Calculated properties

## the aqueous cleavage of the Si-N bond of Si(CH3)(OH)2-NHSiH3 (a cluster model of SiCN) by water, 3 further explicit waters, in pure water, associative path
ωB97M-V/C-PCM//B3LYP-D4 results
remark: this method missed its lab check; in ωB97M-V/SMD it lies below a neighboring minimum, so is no barrier from that side
Gibbs energy of the first transition state relative to the separated reactants (Si-O forms and H transfer, 25 °C): 100.2 kJ/mol
Gibbs energy of the second transition state relative to the separated reactants (Si-N breaks and 2 H transfers, 25 °C): 99.3 kJ/mol